Simulation summary

free-standing (001) slab of monoclinic (P21/c) ZrO₂ with 6 cation layers, 2 × 1 lateral supercell, no passivation, Ga_Zr ×2 and V_O ×1 per 54 Å² cell, dopants in the mid-slab layers by r2SCAN+rVV10 (remark: not checked against measurements; the doped film is only metastable) → mean effective co-ordination number of gallium 4.25, average bond length d_avg at the Ga site 1.909 Å, average net Bader charge per Ga atom 1.94 e, shortest interatomic distance d(Ga–Ga) 3.43 Å, distance from the O vacancy to the nearest Ga atom 2.10 Å, mean change in the vectors of bonds distant from the dopant sites 0.14 Å